Calculated properties

r2SCAN predicts that LiZnGeO₅B [#55] has a heat of formation of -2.10 eV per atom.

r²SCAN+rVV10 gives BiZrTh [#12] a K_0 of 87 GPa.

r2SCAN predicts that Pd2AsP2Se [P21212] has a shear modulus G of 46 GPa and a Young modulus of 119 GPa.

When CoO (Fm-3m) is measured, the density is 6.438 g/cm³ (298 K) and the cohesive energy is 911.8 kJ/mol (298 K). r2SCAN gives cubic cobalt monoxide [#225] a ρ_calc of 6.58 g cm⁻³, a ΔE vs. competing phases of 120 meV per atom and a cohesive energy of the solid of 4.86 eV per atom.

Experimentally, ZrSi (B27 orthorhombic, Pnma) has a density of 5.56 g/cm³. r2SCAN gives zirconium monosilicide (ZrSi) [#63] a ρ_calc of 5.53 g cm⁻³, a ΔE vs. competing phases of 48 meV per atom, a cohesive energy of the solid of 6.11 eV per atom and an electronic density of states at the Fermi level N(E_F) of 0.28 per eV per atom.

r2SCAN gives marcasite-type ruthenium diarsenide [#58] a heat of formation of -0.45 eV per atom.

r2SCAN gives the (001) surface of KLi2TaSi4O12 [C2] a surface energy σ of 0.23 J/m².

r²SCAN+U predicts that Mo₁₆NiMg₇O₃₂ [#35] has a ρ_calc of 5.58 g cm⁻³ and a ΔE vs. competing phases of 14 meV per atom.